| crystal | symmetry | case | method | maximum spin magnetic moment on a single atom [μB] |
|---|---|---|---|---|
| orthorhombic TlNiO3 (100) | No. 62 | 5.3 Å film | HSE06 hybrid DFT | 0.934 |
| hexagonal CsNiBr3 (11-20) | No. 194 | 11.1 Å film | GGA-PBEsol | 1.372 |
| trigonal RbFeO6I (11-20) | No. 149 | 10.1 Å film | vdW-DF-cx | 3.038 |
| monoclinic BaCrSeO6 | No. 5 | - | DFT-LDA | 1.732 |